Task: estimate the r²SCAN with spin–orbit coupling result for Fe6GaAl5 in Cmmm.
Answer: magnetocrystalline anisotropy coefficient 0.038 MJ/m³ and magnetocrystalline anisotropy (MCA) 0.0060 meV per magnetic atom